DFT (r2SCAN) run on La2Ru2Sn2N (space group C2/m, no. 12) finished: 450 nm reflectance = 48 %, 550 nm reflectance = 47 %, 633 nm reflectance = 46 %, 650 nm reflectance = 46 %
DFT (r2SCAN) run on AgZnGa2 (space group Pmna) finished: 450 nm reflectance = 78 %, 550 nm reflectance = 80 %, 633 nm reflectance = 81 %, 650 nm reflectance = 81 %
DFT (r2SCAN) run on Mn6ZnGe6 (space group P6/mmm) finished: 450 nm reflectance = 53 %, 550 nm reflectance = 55 %, 633 nm reflectance = 56 %, 650 nm reflectance = 56 %
DFT (r2SCAN) run on La2CoZnN (space group P4/mmm, no. 123) finished: 450 nm reflectance = 53 %, 550 nm reflectance = 56 %, 633 nm reflectance = 55 %, 650 nm reflectance = 55 %
DFT (r2SCAN) run on Ca4Mg3Ag (space group P4/mmm, no. 123) finished: 450 nm reflectance = 58 %, 550 nm reflectance = 53 %, 633 nm reflectance = 61 %, 650 nm reflectance = 63 %
DFT (r2SCAN) run on Hg3SnH4 (space group P-1) finished: 450 nm reflectance = 57 %, 550 nm reflectance = 55 %, 633 nm reflectance = 72 %, 650 nm reflectance = 73 %
DFT (r2SCAN) run on La5Ag3 (space group P6_3/mcm, no. 193) finished: 450 nm reflectance = 57 %, 550 nm reflectance = 67 %, 633 nm reflectance = 68 %, 650 nm reflectance = 68 %
DFT (r2SCAN) run on Zr2Cu5Zn5 (space group Pmmm, no. 47) finished: 450 nm reflectance = 45 %, 550 nm reflectance = 54 %, 633 nm reflectance = 64 %, 650 nm reflectance = 65 %
DFT (r2SCAN) run on Ti4C2SbAs (space group P-6m2, no. 187) finished: 450 nm reflectance = 39 %, 550 nm reflectance = 46 %, 633 nm reflectance = 54 %, 650 nm reflectance = 53 %
r2SCAN+rVV10 run on CuGaTiTe3 (space group P2_1/m, no. 11) finished: 450 nm reflectance = 43 %, 550 nm reflectance = 48 %, 633 nm reflectance = 50 %, 650 nm reflectance = 50 %
DFT (r2SCAN) run on LuCoIr2B2 (space group Cmmm, no. 65) finished: 450 nm reflectance = 44 %, 550 nm reflectance = 52 %, 633 nm reflectance = 54 %, 650 nm reflectance = 55 %
DFT (r2SCAN) run on Sc4AgAl3 (space group I4/mmm, no. 139) finished: 450 nm reflectance = 51 %, 550 nm reflectance = 53 %, 633 nm reflectance = 57 %, 650 nm reflectance = 58 %